Calculated properties

φ-Mn3Al10, substitutional Ga impurity at the Al site (13-fold site), 1 in 20 by DFT (r2SCAN) → energy of substitution 0.29 eV